Simulation summary

[hybrid DFT (HSE06)] wurtzite aluminum nitride (P63mc), manganese replacing aluminum, charge +2, spin 1, about C3v symmetry, nucleus: N with 4 Al at 1.87 to 1.90 Å, 3.66 Å from the atom with the most spin, mean of 6 alike: isotropic ¹⁴N hyperfine coupling a = 0.40 MHz, axial ¹⁴N hyperfine coupling b (A∥ = a + 2b) = 0.14 MHz, quadrupole coupling eQVzz/h of ¹⁴N = 0.08 MHz, net spin on the atom (in its Voronoi cell) = 0.003 electrons, net p spin on the atom (in its PAW sphere) = 0.002 electrons